First-principles data

InTa3B2 (P6_3/mmc, no. 194), neutral indium monovacancy, relative to the pure elements, supercell of 36 atoms; DFT (PBEsol); E_form 3.42 eV
MoSi5C6 (P3m1), neutral Si vacancy (site 1 of 5), 48-atom cell, from the pure elements; SCAN+rVV10 (remark: doubtful: it includes the strain energy of another functional's geometry); E_form 6.96 eV
Cs2KMoF6 (Fm-3m), neutral Cs vacancy, 30-atom cell, from the pure elements; HSE06 hybrid DFT (remark: doubtful: it includes the strain energy of another functional's geometry); E_form 3.00 eV
Sb6STe8 (Cm, no. 8), neutral tellurium monovacancy (site 5 of 5), relative to the pure elements, supercell of 30 atoms; PET-OMAD-S+D3(BJ) (machine-learned potential); E_form 1.80 eV
TiHfTaSe6 (P3m1), neutral Ta interstitial, 36-atom cell, from the pure elements; r2SCAN+D3(BJ); E_form -0.76 eV
MoTi3Si4 (Pm, no. 6), neutral titanium-on-molybdenum antisite, relative to the pure elements, supercell of 32 atoms; DFT (PBEsol); E_form -1.11 eV
Pt4AuZn10 (C2/m), neutral Zn interstitial, 45-atom cell, from the pure elements; r2SCAN meta-GGA; E_form -0.58 eV
In2V3TiC2 (P3m1, no. 156), neutral indium-on-titanium antisite, relative to the pure elements, supercell of 32 atoms; PET-MAD-S 1.6 (machine-learned potential); E_form 3.87 eV
PbTa2K3O9 (P-3m1, no. 164), neutral potassium monovacancy (site 1 of 2), relative to the pure elements, supercell of 30 atoms; HSE06 hybrid DFT (remark: doubtful: it includes the strain energy of another functional's geometry); E_form 5.63 eV
AlIn6PSb6 (P1, no. 1), neutral aluminum-on-antimony antisite (site 4 of 6), relative to the pure elements, supercell of 28 atoms; DFT (PBEsol) (remark: doubtful); E_form 1.82 eV
ZrTiFe2Ir2Al2 (P-4m2), neutral Ir vacancy, 32-atom cell, from the pure elements; r2SCAN meta-GGA (remark: doubtful: a missing or small moment may come from starting with too little spin, or none); E_form 3.85 eV
Ta5Sr2O9 (P4/mmm, no. 123), neutral oxygen monovacancy (site 1 of 4), relative to the pure elements, supercell of 32 atoms; r2SCAN meta-GGA; E_form 6.21 eV
ordered PtS0.25Se1.5Te0.25 (Cm, no. 8), neutral selenium monovacancy (site 4 of 6), relative to the pure elements, supercell of 24 atoms; rVV10; E_form 1.59 eV
ordered Mg0.5Zn0.5Co2S4 (F-43m, no. 216), neutral sulfur monovacancy (next to 3 Co and 1 Mg), relative to the pure elements, supercell of 28 atoms; mBEEF (remark: doubtful: it includes the strain energy of another functional's geometry); E_form 2.65 eV
Ca3Ni6Cu2Al (C2/m), neutral Cu vacancy, 36-atom cell, from the pure elements; PET-MAD-S 1.6 (machine-learned potential); E_form 1.30 eV
SnCo2Mn (P4/mmm, no. 123), neutral tin monovacancy, relative to the pure elements, supercell of 32 atoms; r2SCAN meta-GGA; E_form 2.66 eV
Nb2WCrC2 (P4mm), neutral W vacancy, 24-atom cell, from the pure elements; HSE06 hybrid DFT (remark: doubtful: it includes the strain energy of another functional's geometry); E_form 3.43 eV
La4Pt (I4/m), neutral O interstitial, 25-atom cell, from the pure elements; r2SCAN meta-GGA; E_form -5.60 eV
Au8CuGe2 (C2/m), neutral Cu-on-Ge antisite, 33-atom cell, from the pure elements; DFT (PBEsol) (remark: doubtful); E_form -0.11 eV
AlSc4Y2N7 (R-3m, no. 166), neutral yttrium-on-scandium antisite (site 1 of 2), relative to the pure elements, supercell of 42 atoms; HSE06 hybrid DFT (remark: doubtful: it includes the strain energy of another functional's geometry); E_form 0.91 eV
In8RhCa2 (P4/mmm, no. 123), neutral calcium monovacancy, relative to the pure elements, supercell of 33 atoms; HSE06 hybrid DFT (remark: doubtful: it includes the strain energy of another functional's geometry); E_form 1.79 eV
Mo2RhPt (P4/mmm), neutral B interstitial, 32-atom cell, from the pure elements; PET-OMat-S (machine-learned potential); E_form 0.81 eV
ordered AlTa0.5Nb0.5O4 (C2, no. 5), neutral aluminum monovacancy (site 1 of 2), relative to the pure elements, supercell of 24 atoms; DFT (PBEsol); E_form 11.93 eV
AgRhMg3 (Cmcm, no. 63), neutral magnesium monovacancy (next to 2 Ag, 9 Mg and 3 Rh), relative to the pure elements, supercell of 30 atoms; r2SCAN meta-GGA; E_form 1.78 eV
ZnNiAs (F-43m, no. 216), neutral arsenic-on-nickel antisite, relative to the pure elements, supercell of 24 atoms; DFT (PBEsol); E_form 1.80 eV
GaAg2ScS4 (I-4, no. 82), neutral scandium monovacancy, relative to the pure elements, supercell of 32 atoms; PET-MAD-S 1.6+D3(BJ) (machine-learned potential); E_form 7.58 eV
BiGaZn (F-43m, no. 216), neutral hydrogen interstitial, relative to the pure elements, supercell of 24 atoms; PET-MAD-S 1.6 (machine-learned potential); E_form 0.50 eV
SnTiHf2S8 (P3m1, no. 156), neutral titanium-on-hafnium antisite (site 1 of 2), relative to the pure elements, supercell of 36 atoms; rVV10; E_form 0.88 eV
Sn2Ti2ZrS10 (P3m1, no. 156), neutral sulfur monovacancy (site 7 of 10), relative to the pure elements, supercell of 45 atoms; PET-MAD-S 1.6+D3(BJ) (machine-learned potential); E_form 2.01 eV
VYN2 (P6_3/mmc, no. 194), neutral yttrium-on-vanadium antisite, relative to the pure elements, supercell of 32 atoms; r2SCAN meta-GGA; E_form 0.35 eV
Sc6O5 (C2/m), neutral O vacancy (site 3 of 3), 33-atom cell, O-rich; r2SCAN meta-GGA; E_form 6.21 eV
Ir2YSi2 (P4/nmm, no. 129), neutral iridium-on-yttrium antisite, relative to the pure elements, supercell of 30 atoms; PET-OMat-S (machine-learned potential); E_form 4.42 eV